Computed values

r²SCAN+rVV10 gives BaGa$_2$GeTe$_5$ (No. 2) a net magnetization of 0.0 μB per atom.
r²SCAN+rVV10 gives Tl$_2$HgCd$_3$Te$_5$ (No. 6) a net magnetization of 0.0 μB per atom.
r2SCAN gives Mn$_2$As (No. 129) (remark: the magnetic order is undecided) a net magnetization of 0.0 μB per atom.
r²SCAN+rVV10 predicts that Cu$_2$ZnMn$_3$O$_8$ (No. 212) has a net magnetization of 0.6 μB per atom.
r2SCAN predicts that ScRuN (No. 123) has a net magnetization of 0.0 μB per atom.
r2SCAN predicts that Mn$_2$AlSn$_3$Si$_3$ (No. 63) has a net magnetization of 0.0 μB per atom.
r2SCAN gives CoTiN (No. 129) (remark: the magnetic order is undecided) a net magnetization of 0.6 μB per atom.
r2SCAN predicts that YInW$_2$N$_6$ (No. 61) has a net magnetization of 0.0 μB per atom.
r2SCAN predicts that Mn$_2$CrTe$_3$ (No. 72) has a net magnetization of 0.0 μB per atom.
revTPSS predicts that ScPtSi (No. 62) has a net magnetization of 0.0 μB per atom.
r²SCAN+rVV10 predicts that Zn$_3$AlSb$_3$ (No. 5) has a net magnetization of 0.0 μB per atom.
r²SCAN+rVV10 predicts that MgNi$_4$S$_5$ (No. 139) has a net magnetization of 0.0 μB per atom.